Calculated properties

r²SCAN+rVV10 run on a-SiO₂ (4.1 OH/nm²), band of the Si-O stretch of OH bonded to Si (the lower in wavenumber of 2 such; one mode per cell) at the reacting site before the step O-H* + O-SiH3* → (O)2SiH2* + H2 (earlier: SiH3(NiPr2) binds at O-H and loses NiPr2 as HNiPr2), 1.5 nm² surface cell (remark: such values missed their lab check in r2SCAN+rVV10; one small patch, and a learned potential made the glass) finished: harmonic frequency = 935 1/cm, harmonic band position after H → D exchange = 928 1/cm
r²SCAN ΔSCF on r²SCAN+rVV10 geometries run on clean m-HfO₂(001), surface Hf atom (bonded to 4 O, and to 5 C of the adsorbate; 0.7 Å below the adsorbate-free surface's top heavy atom) beside intact adsorbed Ru(EtCp)2, 0.95 nm⁻² coverage (remark: its lab check passed, but had no case like this; the surface is metastable, as it has a lower form; partly dissociated, with a bond stretched by over 18%; a bond of the surface opens; less sure for a transition metal in a compound) finished: Hf 4f7/2 CLS relative to the substrate component = -0.26 eV, initial-state contribution to the substrate-referenced hafnium 4f7/2 binding-energy shift = -0.05 eV, final-state term of ΔEB(Hf 4f7/2) relative to the substrate peak = -0.21 eV